{"compound": "Hf3TiMo2C4N2", "space_group": "C2", "method": "r2SCAN", "density [g/cm³]": 10.52, "mean distance to the nearest neighbour [Å]": 2.167, "lattice constant a [Å]": 5.422, "lattice constant b [Å]": 9.634, "lattice constant c [Å]": 5.421, "β of the conventional cell [°]": 108.4}
{"compound": "Cd2Hg2S2SeTe", "space_group": "Amm2", "method": "r2SCAN", "density [g/cm³]": 6.431, "mean distance to the nearest neighbour [Å]": 2.619, "lattice constant a [Å]": 4.350, "lattice constant b [Å]": 8.708, "lattice constant c [Å]": 12.22, "mean distance from Cd to its 4 nearest neighbours [Å]": 2.651}
{"compound": "Zr2CrTi3", "space_group": "P6_3/mmc", "method": "PBEsol", "density [g/cm³]": 5.998, "mean distance to the nearest neighbour [Å]": 2.569, "lattice constant a [Å]": 5.698, "lattice constant c [Å]": 7.445, "mean distance from Ti to its 12 nearest neighbours [Å]": 2.896}
{"compound": "Cs2ZnCl4F", "space_group": "P4/mmm", "method": "r2SCAN", "density [g/cm³]": 3.272, "mean distance to the nearest neighbour [Å]": 2.595, "lattice constant a [Å]": 7.614, "lattice constant c [Å]": 4.307, "mean distance from F to its nearest neighbour [Å]": 2.153, "mean distance from Cl to its nearest neighbour [Å]": 2.382}
{"compound": "TaV2Ni6Zn3", "space_group": "Cmmm", "method": "r2SCAN", "density [g/cm³]": 9.587, "mean distance to the nearest neighbour [Å]": 2.505, "lattice constant a [Å]": 3.694, "lattice constant b [Å]": 11.13, "lattice constant c [Å]": 7.001, "mean distance from V to its 12 nearest neighbours [Å]": 2.584}
{"compound": "TaSn3TeS5Se2", "space_group": "Pm", "method": "r2SCAN+rVV10", "density [g/cm³]": 5.452, "mean distance to the nearest neighbour [Å]": 2.570, "lattice constant a [Å]": 6.534, "lattice constant b [Å]": 3.712, "lattice constant c [Å]": 12.34, "β of the conventional cell [°]": 90.40}
{"compound": "Sn2SO3", "space_group": "R-3m", "method": "r2SCAN", "density [g/cm³]": 5.309, "mean distance to the nearest neighbour [Å]": 2.178, "lattice constant a [Å]": 6.727, "lattice constant c [Å]": 15.20, "mean distance from S to its 3 nearest neighbours [Å]": 2.531, "mean distance from O to its 3 nearest neighbours [Å]": 2.114}
{"compound": "Sr4Au4BiSb", "space_group": "P4/m", "method": "r2SCAN", "density [g/cm³]": 8.617, "mean distance to the nearest neighbour [Å]": 3.002, "lattice constant a [Å]": 8.077, "lattice constant c [Å]": 4.339, "mean distance from Bi to its 4 nearest neighbours [Å]": 3.147, "mean distance from Sb to its 4 nearest neighbours [Å]": 3.294}
{"compound": "Hg4Zn4SeSTe6", "space_group": "P1", "method": "PBEsol", "density [g/cm³]": 6.877, "mean distance to the nearest neighbour [Å]": 2.564, "lattice constant a [Å]": 8.367, "lattice constant b [Å]": 8.376, "lattice constant c [Å]": 8.697, "mean distance from S to its 4 nearest neighbours [Å]": 2.533}
{"compound": "Ca2Ni4AlGa3", "space_group": "C222", "method": "PBEsol", "density [g/cm³]": 5.653, "mean distance to the nearest neighbour [Å]": 2.509, "lattice constant a [Å]": 5.697, "lattice constant b [Å]": 9.982, "lattice constant c [Å]": 5.693, "mean distance from Ga to its 4 nearest neighbours [Å]": 2.416}
{"compound": "Au4Ag3Cd2", "space_group": "C2/m", "method": "r2SCAN", "density [g/cm³]": 13.78, "mean distance to the nearest neighbour [Å]": 2.906, "lattice constant a [Å]": 9.199, "lattice constant b [Å]": 4.203, "lattice constant c [Å]": 8.750, "β of the conventional cell [°]": 107.8}
{"compound": "Lu2Sc2In2O", "space_group": "Fmmm", "method": "r2SCAN", "density [g/cm³]": 7.513, "mean distance to the nearest neighbour [Å]": 2.555, "mean distance from Lu to its nearest neighbour [Å]": 2.581}
{"compound": "TiSe", "space_group": "Cmme", "method": "r2SCAN+D3(BJ)", "density [g/cm³]": 5.827, "mean distance to the nearest neighbour [Å]": 2.587, "mean distance from Se to its 5 nearest neighbours [Å]": 2.602}
{"compound": "Bi7SbP6Se2", "space_group": "Cm", "method": "PBEsol", "density [g/cm³]": 7.942, "mean distance to the nearest neighbour [Å]": 2.743, "lattice constant a [Å]": 14.16, "lattice constant b [Å]": 7.952, "lattice constant c [Å]": 8.645, "β of the conventional cell [°]": 124.1}
{"compound": "NbMo3WAl", "space_group": "Cm", "method": "r2SCAN", "density [g/cm³]": 10.25, "mean distance to the nearest neighbour [Å]": 2.715, "lattice constant a [Å]": 9.915, "lattice constant b [Å]": 3.167, "lattice constant c [Å]": 6.451, "β of the conventional cell [°]": 109.0}
{"compound": "La2Os4Ga3CuC2", "space_group": "I4mm", "method": "r2SCAN", "density [g/cm³]": 11.59, "mean distance to the nearest neighbour [Å]": 2.320, "lattice constant a [Å]": 5.825, "lattice constant c [Å]": 11.28, "mean distance from Ga to its 5 nearest neighbours [Å]": 2.566, "mean distance from Cu to its 5 nearest neighbours [Å]": 2.594}